Compound  Symmetry  Case  Functional  Calculated band gap [eV]  experiment
Mg3Zn3S4Se2  P3m1  +2% uniaxial strain along [1-100]  r2SCAN50  5.6  -
CoB  #62  -  TPSS  0.0  band gap = 0 eV (a metal, no gap)
Y$_8$AsP$_3$Sb$_4$  #139  -  HSE06  0.0  -
CdCaPH  #186  -  HSE06  1.9  -
C10H4N2S2  P-1  at 4 GPa  DD-r2SCANH  2.6  -
CoFeBa$_2$O$_6$  #225  -  PBEsol  0.0  -
CBr$_2$Se$_4$  #33  pressurized to 0.5 GPa  DD-RSH-CAM  2.5  -
AgNi$_3$Al$_4$  #115  uniaxial [001] strain of +1.6%, laterally clamped  HSE06  0.0  -
HfIrSn  P-62m  -  HSE06  0.0  -
Cu$_2$S$_3$  #166  -  PBEsol+DMFT  0.0  -
Sc$_2$SrS$_3$O  #36  under biaxial strain of +2.25% in the (001) plane, other dimensions fixed  HSE06  2.3  -
Hg$_3$AuSr$_2$  #44  in the unit cell of Sr$_2$AuZn$_3$  MS-PBEl  0.0  -
Pb$_2$SnSi$_{13}$  #111  (001)-plane biaxial strain: +1.2%  SG4  0.0  -
SnCd$_2$PbSe$_4$  #47  -  HSE06  0.0  -
InAgTe$_2$  #26  -  LDA  0.0  InAgTe2 (chalcopyrite, I-42d): band gap = 0.95 eV
Al$_3$Ga$_4$NSb$_6$  #160  -  r²SCAN  0.0  -